First-principles data

| Compound | Space group | Theory | Remark | Result |
|---|---|---|---|---|
| MnNiAs | Pnma | r2SCAN meta-GGA | - | d ln μ/d ln V of the magnetic moment μ 0.42; bulk modulus −V(∂P/∂V) 122 GPa |
| Rh2CuAl3 | P4/mmm | r2SCAN meta-GGA | - | spectral reflectance R(λ) at 450 nm 45 %; spectral reflectance R(λ) at 550 nm 59 %; spectral reflectance R(λ) at 633 nm 66 %; spectral reflectance R(λ) at 650 nm 67 % |
| Y3RhIr2Zn2In | Amm2 | r2SCAN meta-GGA | metallic, and in good metals electrons carry most of the heat | ratio of bulk modulus to shear modulus 3.16; longitudinal wave velocity 4.19 km s⁻¹; v_t 1.97 km s⁻¹; average sound speed v_avg 2.22 km s⁻¹; T_Debye 245 K; minimum phonon thermal conductivity 0.62 W/(m K) |
| ZrPd6Te | P4/mmm | r2SCAN meta-GGA | - | unscreened intraband plasma energy 3.74 eV; minimum unscreened plasma energy over polarizations 3.30 eV; energy of the lowest-lying plasmon 12.08 eV; fraction of incident sunlight absorbed by an opaque specimen 45 %; T_vis of a 10 nm film 18 %; spectral width of the hyperbolic regime 0.00 eV |
| LiBiSeS | R3m | r2SCAN meta-GGA | - | convex hull distance ΔE_hull 10 meV per atom; atomization energy per atom 3.17 eV atom⁻¹; density 5.92 g cm⁻³; ΔE_f with SOC -0.749 eV atom⁻¹ |
| Pd2Au13 | P-1 | r2SCAN meta-GGA | - | average QTAIM charge of Pd 0.08 e; average QTAIM charge of Au -0.01 e |
| TiNiAuZn | F-43m | r2SCAN meta-GGA | - | optical absorption per unit volume of a small spherical particle in water between 400 and 700 nm 13 μm²/μm³; optical absorption per unit volume of a small spherical particle in water between 700 and 1350 nm 7.6 μm²/μm³ |
| Y5As4Te | Immm | r2SCAN+rVV10 | - | Fermi-level DOS including spin-orbit effects 0.19 per eV per atom |
| CaGe2NbO7 | C2 | r2SCAN meta-GGA | - | opposite-spin valence band edge below the VBM 3.65 eV; spin splitting between the conduction band edges 0.36 eV |
| Na3POSe3 | Cmc2_1 | r2SCAN meta-GGA | - | effective electron mass in the b direction 0.34 m0; electron effective mass along [100] 0.35 m0; effective electron mass in the c direction 1.4 m0 |
| La3NbSb5 | P6_3/mcm | r2SCAN+rVV10 | - | CIELAB lightness L* 75; color coordinate a* 2; color parameter b* 3; CIELAB chroma C* 4 |
| SrLa2PtO5 | P4/mbm | r2SCAN meta-GGA | - | elastic stiffness constant C11 179 GPa; elastic stiffness constant C12 96.1 GPa; elastic stiffness constant C13 79.2 GPa; elastic stiffness constant C33 210 GPa; elastic stiffness constant C44 12.7 GPa; elastic stiffness constant C66 61.9 GPa |
| Ta2NbMo | Fm-3m | r2SCAN meta-GGA | - | imaginary part of the interband dielectric function at 0.5 eV 35; imaginary part of the interband dielectric function at 0.75 eV 15; imaginary part of the interband dielectric function at 1 eV 10; imaginary part of the interband dielectric function at 1.25 eV 13; imaginary part of the interband dielectric function at 1.5 eV 20; imaginary part of the interband dielectric function at 2 eV 15 |
| Pt4AgB | C2/c | r2SCAN meta-GGA | - | imaginary part of the interband dielectric function at 0.5 eV 87; imaginary part of the interband dielectric function at 0.75 eV 59; imaginary part of the interband dielectric function at 1 eV 41; imaginary part of the interband dielectric function at 1.25 eV 33; imaginary part of the interband dielectric function at 1.5 eV 29; imaginary part of the interband dielectric function at 2 eV 17 |
| Cs3Nb2S11 | P2_1/c | r2SCAN+rVV10 | - | effective electron mass at 3° to the a direction 3.6 m0; effective electron mass in the b direction 8.4 m0; electron effective mass at 3° from the normal to the ab plane 15 m0 |
| UV3O10 | P-1 | r2SCAN+U | - | elastic stiffness constant C45 0.1 GPa; elastic stiffness constant C46 -0.4 GPa; elastic stiffness constant C56 0.9 GPa |